Simulation summary

r²SCAN+SOC gives Sn₂Zn (space group Fm3̄m, #225) (remark: doubtful) an electronic density of states near the Fermi level (within about 0.4 eV) of 0.300 states/eV per atom.
WC gives ordered Zr₀.₂₅Ti₀.₇₅N (space group Cmmm, #65) an electronic density of states near the Fermi level (within about 0.4 eV) of 0.423 states/eV per atom.
GGA-PBEsol predicts that Ca substituting for Mg (11-fold site) in BaMg6Ag4 (space group P-6m2) (1 in 18) has an electronic density of states near the Fermi level (within about 0.4 eV) of 0.536 states/eV per atom.
GGA-PBEsol predicts that TaNb2VN4 (space group P-6m2) (remark: doubtful: the average over energy may be far from the value at the Fermi level itself, and can even change the other way) has an electronic density of states near the Fermi level (within about 0.4 eV) of 0.180 states/eV per atom.
r²SCAN+SOC predicts that Ga substituting for Al in Zr2AlSi2 (space group P-1) (1 in 6) has an electronic density of states near the Fermi level (within about 0.4 eV) of 0.419 states/eV per atom.
GGA-PBEsol gives a neutral vacant Si site (next to 4 Ge, 1 Mo, 1 Si and 4 W) in MoW₃Ge₂Si₆ (space group Pm, #6) (24 atoms per supercell) an electronic density of states near the Fermi level (within about 0.4 eV) of 0.377 states/eV per atom.
GGA-PBEsol predicts that a neutral Rh-on-S antisite (site 2 of 4) in kingstonite (Rh₃S₄) (space group C2/m, #12) (42 atoms per supercell) has an electronic density of states near the Fermi level (within about 0.4 eV) of 0.334 states/eV per atom.
r²SCAN predicts that a neutral vacant Co site in pentlandite Co₈FeS₈ (34 atoms per supercell) has an electronic density of states near the Fermi level (within about 0.4 eV) of 0.463 states/eV per atom.
HISS predicts that Al replacing Co in Sn₆AuCo (space group R3̄, #148) (on 1 of 4 sublattice sites) has an electronic density of states near the Fermi level (within about 0.4 eV) of 0.334 states/eV per atom.
HSE gives Se replacing C in MAX-phase GaTi₂C (on 1 of 8 sublattice sites) an electronic density of states near the Fermi level (within about 0.4 eV) of 0.303 states/eV per atom.
GGA-PBEsol gives AgCa₂ (space group Pnma, #62) an electronic density of states near the Fermi level (within about 0.4 eV) of 0.822 states/eV per atom.
HISS+SOC gives lanthanum monogermanide (space group Pnma, #62) an electronic density of states near the Fermi level (within about 0.4 eV) of 0.585 states/eV per atom.
rVV10 predicts that CuNi₂TeS₅ (space group Cm, #8) has an electronic density of states near the Fermi level (within about 0.4 eV) of 0.605 states/eV per atom.
optB88-vdW gives Hg replacing Al (13-fold site) in Al₁₆Ir₇Ti₆ (space group Fm3̄m, #225) (on 1 of 16 sublattice sites) an electronic density of states near the Fermi level (within about 0.4 eV) of 0.568 states/eV per atom.
AM05 gives PdPtSi4 (space group Fdd2) (remark: doubtful: the k-mesh, or the interpolation on it, may be too coarse) an electronic density of states near the Fermi level (within about 0.4 eV) of 0.340 states/eV per atom.
r²SCAN gives a neutral vacant Cu site (next to 5 Al, 2 Cu and 3 Pt) in Al₄Cu₃Pt₂ (space group P2/m, #10) (36 atoms per supercell) an electronic density of states near the Fermi level (within about 0.4 eV) of 0.345 states/eV per atom.